When P replacing Si at the coincidence-lattice interface between Si-terminated CoSi2(111) and β-Si3N4(0001) (1 solute per 0.49 nm², 4:1 surface unit cell match, twist angle 0°, Si3N4 strain -1.2% and -1.2%) is calculated with GGA-PBEsol (remark: not checked against measurements; an idealized interface, with no sites tried inside the Si3N4), the segregation energy from a substitutional site in bulk CoSi2 (negative if bound) (most stable site) is 0.00 eV.

When the reaction CH2CCHCCH* + O* → CHCCHCCH* + OH* on Mo(110) is calculated with RPBE//rev-vdW-DF2, the activation barrier from the separately adsorbed reactants is 1.41 eV.

We ran r2SCAN+rVV10 on an adatom of H on free-standing monolayer 1T-PtSe2 (remark: not checked against measurements) and found that its binding energy of the free neutral atom to the sheet (positive if bound) is 1.41 eV.

When H2O2 adsorbed on Si(100)-(2×1), with one OH and one H on each dimer, and every OH on the same side of the row (coverage 0.85 per nm², intact) is calculated with RPBE-D3//r2SCAN+rVV10 (remark: not checked against measurements; at best metastable, as a reacted form is lower in r2SCAN+rVV10), the adsorption energy (negative if bound) is -0.58 eV.